TiTaGe (I4/mmm); HSE06 (remark: doubtful: it includes the strain energy of another functional's geometry); formation enthalpy -0.54 eV per atom
Sc2NiZn (P4/mmm); MACE-MPA-0 (machine-learned potential); volume 17.3 Å³ per atom
Pb4HgZnTe6 (P3m1); optB88-vdW; electron effective mass m* 0.10 m_0
L21 Zr2TiAl; r²SCAN (remark: doubtful); lowest optical-branch frequency at the BZ center (negative for an imaginary mode) 172.3 cm-1